Compound, Case, Theory, Remark, Result
bare Ru(0001), "ordered monolayer of C6H6O (R-OH → RO* + ½ H2, R = phenyl), 3.17 molecules per nm², 1 per cell", rev-vdW-DF2, "this kind of calculation missed its lab check; such changes were mostly too negative; a ring has leant over, and binds through its carbons", change in work function on coating -1.43 eV
unfunctionalized NiAl(110), "ordered monolayer of the carboxylic acid C7H6O2 (R-COOH → RCOO* + ½ H2, R = phenyl), 4.33 × 10¹⁴ molecules/cm², 2 per cell", rev-vdW-DF2, this kind of calculation missed its lab check; such changes were mostly too negative, change in work function on coating -1.96 eV
unfunctionalized AlN(101̄0), "ordered monolayer of the sulfonic acid C10H5F17O3S (R-SO3H → RSO3* + H*, R = 1H,1H,2H,2H-perfluorodecyl, H* on a surface anion), 2.59 × 10¹⁴ molecules/cm², 2 per cell", r²SCAN+rVV10 on rev-vdW-DF2 geometries, this kind of calculation missed its lab check; such changes were mostly too negative, "change in work function on coating (the step in the vacuum level, with no band bending) 0.28 eV"
unfunctionalized RuAl(110), "ordered monolayer of the carboxylic acid C12H24O2 (R-COOH → RCOO* + ½ H2, R = undecyl), 5.32 × 10¹⁴ molecules/cm², 2 per cell", rev-vdW-DF2, this kind of calculation missed its lab check; r2SCAN+rVV10's magnetism here may be an artefact; such changes were mostly too negative, change in work function on coating -1.53 eV
bare Al(111) surface, "ordered monolayer of the alcohol C18H38O (R-OH → RO* + ½ H2, R = octadecyl), 3.63 × 10¹⁴ molecules/cm², 1 per cell", optB88-vdW on rev-vdW-DF2 geometries, this kind of calculation missed its lab check; such changes were mostly too negative; noisy by about 0.05 eV; a thicker slab binds a little more weakly, change in work function on coating -1.43 eV
bare Ir(111), "ordered monolayer of the alkyne C6H10 (R-C≡CH → RCC* + ½ H2, R = butyl), 3.93 molecules per nm², 1 per cell", r²SCAN+rVV10 on rev-vdW-DF2 geometries, this kind of calculation missed its lab check; such changes were mostly too negative, change in work function on coating -1.89 eV
bare Ni(111) surface, "ordered monolayer of the sulfonic acid C6H6O3S (R-SO3H → RSO3* + ½ H2, R = phenyl), 4.81 × 10¹⁴ molecules/cm², 2 per cell", optB88-vdW on rev-vdW-DF2 geometries, this kind of calculation missed its lab check; such changes were mostly too negative; noisy by about 0.05 eV, change in work function on coating -2.70 eV
unfunctionalized ZrN(100), "ordered monolayer of the thiol C10H5F17S (R-SH → RS* + ½ H2, R = 1H,1H,2H,2H-perfluorodecyl), 3.82 × 10¹⁴ molecules/cm², 2 per cell", optB88-vdW on rev-vdW-DF2 geometries, this kind of calculation missed its lab check; such changes were mostly too negative; noisy by about 0.05 eV, change in work function on coating 2.64 eV
"bare tetragonal SrTiO3(001), SrO-ended", "ordered monolayer of the sulfonic acid C4H10O3S (R-SO3H → RSO3* + H*, R = butyl, H* on a surface anion), 3.3 × 10¹⁴ molecules/cm², 1 per cell", BEEF-vdW on rev-vdW-DF2 geometries, this kind of calculation missed its lab check; such changes were mostly too negative, "change in work function on coating (the step in the vacuum level, with no band bending) 1.22 eV"
bare Co(0001) surface, "ordered monolayer of the carboxylic acid C12H24O3 (R-COOH → RCOO* + ½ H2, R = 11-hydroxyundecyl), 4.76 × 10¹⁴ molecules/cm², 1 per cell", optB88-vdW on rev-vdW-DF2 geometries, this kind of calculation missed its lab check; such changes were mostly too negative; noisy by about 0.05 eV, change in work function on coating -2.15 eV
pristine anatase TiO₂(101), "ordered monolayer of the thiol C7H8S (R-SH → RS* + H*, R = benzyl, H* on a surface anion), 5.17 × 10¹⁴ molecules/cm², 2 per cell", optB88-vdW on rev-vdW-DF2 geometries, "this kind of calculation missed its lab check; such changes were mostly too negative; protons moved, so the layer isn't quite the equation's product", "change in work function on coating (the step in the vacuum level, with no band bending) -1.23 eV"
clean rutile GeO₂(110) slab, "ordered monolayer of the carboxylic acid C13H26O2 (R-COOH → RCOO* + H*, R = dodecyl, H* on a surface anion), 3.74 × 10¹⁴ molecules/cm², 2 per cell", rev-vdW-DF2, this kind of calculation missed its lab check; sensitive to the slab's thickness; such changes were mostly too negative, "change in work function on coating (the step in the vacuum level, with no band bending) -2.50 eV"
bare Rh(111) surface, "ordered monolayer of the carboxylic acid C13H10O2 (R-COOH → RCOO* + ½ H2, R = biphenyl-4-yl), 3.22 × 10¹⁴ molecules/cm², 1 per cell", BEEF-vdW on rev-vdW-DF2 geometries, this kind of calculation missed its lab check; such changes were mostly too negative, change in work function on coating -1.24 eV
bare Ag(111) surface, "ordered monolayer of the phosphonic acid C6H6F9O3P (R-PO(OH)2 → RPO3H* + ½ H2, R = 1H,1H,2H,2H-perfluorohexyl), 2.78 × 10¹⁴ molecules/cm², 1 per cell", optB88-vdW on rev-vdW-DF2 geometries, this kind of calculation missed its lab check; such changes were mostly too negative; noisy by about 0.05 eV, change in work function on coating 1.07 eV
bare TiN(100), "ordered monolayer of the phosphonic acid C18H39O3P (R-PO(OH)2 → RPO3H* + ½ H2, R = octadecyl), 3.74 molecules per nm², 1 per cell", r²SCAN+rVV10 on rev-vdW-DF2 geometries, this kind of calculation missed its lab check; such changes were mostly too negative, change in work function on coating 0.51 eV
unfunctionalized MgO(100), "ordered monolayer of the amine C12H27N (R-NH2 → RNH2*, R = dodecyl), 4.55 × 10¹⁴ molecules/cm², 2 per cell", r²SCAN+rVV10 on rev-vdW-DF2 geometries, this kind of calculation missed its lab check; such changes were mostly too negative, "change in work function on coating (the step in the vacuum level, with no band bending) -1.49 eV"
unfunctionalized Cu₂O(111), "ordered monolayer of the carboxylic acid C12H24O3 (R-COOH → RCOO* + H*, R = 11-hydroxyundecyl, H* on a surface anion), 4.84 × 10¹⁴ molecules/cm², 3 per cell", rev-vdW-DF2, "this kind of calculation missed its lab check; such changes were mostly too negative; a non-stoichiometric surface may be more stable; not every molecule is bonded to the surface; protons moved, so the layer isn't quite the equation's product; includes a rearrangement of the surface", "change in work function on coating (the step in the vacuum level, with no band bending) -1.92 eV"
bare (001)-oriented monoclinic ZrO₂ surface, "ordered monolayer of the alcohol C10H5F17O (R-OH → RO* + H*, R = 1H,1H,2H,2H-perfluorodecyl, H* on a surface anion), 1.86 × 10¹⁴ molecules/cm², 1 per cell", optB88-vdW on rev-vdW-DF2 geometries, this kind of calculation missed its lab check; such changes were mostly too negative; the surface may rebuild to a lower form; the reference surface relaxed to a lower form, "change in work function on coating (the step in the vacuum level, with no band bending) -0.75 eV"
bare Cu(100), "ordered monolayer of the thiol C11H25NS (R-SH → RS* + ½ H2, R = 11-aminoundecyl), 4.51 molecules per nm², 2 per cell", BEEF-vdW on rev-vdW-DF2 geometries, this kind of calculation missed its lab check; without the metal adatoms that real thiolates bind; such changes were mostly too negative, change in work function on coating -2.00 eV
clean rutile SnO₂(110) slab, "ordered monolayer of the sulfonic acid C12H26O3S (R-SO3H → RSO3* + H*, R = dodecyl, H* on a surface anion), 3.11 × 10¹⁴ molecules/cm², 2 per cell", r²SCAN+rVV10 on rev-vdW-DF2 geometries, this kind of calculation missed its lab check; sensitive to the slab's thickness; such changes were mostly too negative, "change in work function on coating (the step in the vacuum level, with no band bending) -1.52 eV"
hexagonal 4H-SiC(0001) with one OH per top-layer Si, "ordered monolayer of the aminosilane C11H19NSi (O-H* + R-SiMe2(NMe2) → O-SiMe2R* + HNMe2, R = benzyl), 2.04 × 10¹⁴ molecules/cm², 1 per cell", optB88-vdW on rev-vdW-DF2 geometries, "this kind of calculation missed its lab check; on the hexagonally stacked one of this polytype's two terraces; such changes were mostly too negative; the uncoated slab has two close forms, which differ in work function", "change in work function on coating (the step in the vacuum level, with no band bending) 0.26 eV"
unfunctionalized GaN(101̄0), "ordered monolayer of the phosphonic acid C6H7O3P (R-PO(OH)2 → RPO3H* + H*, R = phenyl, H* on a surface anion), 3.04 × 10¹⁴ molecules/cm², 1 per cell", r²SCAN+rVV10 on rev-vdW-DF2 geometries, "this kind of calculation missed its lab check; such changes were mostly too negative; protons moved, so the layer isn't quite the equation's product", "change in work function on coating (the step in the vacuum level, with no band bending) 0.41 eV"
hydroxylated (0001) surface of α-Al₂O₃ with a bridging OH coverage of 15.3 per nm², "ordered monolayer of the silanetriol C11H24O3Si (O-H* + R-Si(OH)3 → O-Si(OH)2R* + H2O, R = undec-10-enyl), 5.11 × 10¹⁴ molecules/cm², 1 per cell", rev-vdW-DF2, this kind of calculation missed its lab check; such changes were mostly too negative; the silanes aren't cross-linked, "change in work function on coating (the step in the vacuum level, with no band bending) 1.41 eV"
bare wurtzite ZnO(101̄0), "ordered monolayer of the thiol C11H24OS (R-SH → RS* + H*, R = 11-hydroxyundecyl, H* on a surface anion), 2.98 × 10¹⁴ molecules/cm², 1 per cell", BEEF-vdW on rev-vdW-DF2 geometries, this kind of calculation missed its lab check; such changes were mostly too negative, "change in work function on coating (the step in the vacuum level, with no band bending) -1.64 eV"